- OsHBr6 (C2/m, No. 12): HSE06+D3 mean nearest-neighbour (NN) separation for bromine 2.182 Å
- Cs2CeI5Br (Cm, No. 8): r²SCAN mean nearest-neighbour (NN) separation for bromine 2.764 Å, mean nearest-neighbour (NN) separation for iodine 3.026 Å
- RaI2Br2 (P1, No. 1): r²SCAN mean nearest-neighbour (NN) separation for bromine 2.784 Å
- MoBrCl3 (C2/m, No. 12): r2SCAN+rVV10 mean nearest-neighbour (NN) separation for bromine 2.652 Å, mean nearest-neighbour (NN) separation for chlorine 2.313 Å